beta-silicon nitride, vacant silicon site (Va_Si), charge -3, spin 1/2, about Cs symmetry, nucleus: N with 2 Si at 1.65 to 1.66 Å, with the most spin
functional: r2SCAN on HSE06 geometries
¹⁴N quadrupole coupling constant e²qQ/h: 4.70 MHz
spin-up minus spin-down electron count in the atom's Voronoi cell: 0.705 electrons